With r²SCAN, we obtain for TmMg8 (space group C2/m) (remark: 4f levels left out) a theoretical energy gap of 0.00 eV.

Calculations on Pb2Au4SeS3 (space group C2) with r²SCAN+rVV10 yield a theoretical energy gap of 1.53 eV.

Calculations on cubic KBH4 (space group F-43m) with r²SCAN yield a theoretical energy gap of 6.57 eV.

With HSE, we obtain for LiAl2SbN4 (space group Pc) a theoretical energy gap of 3.59 eV.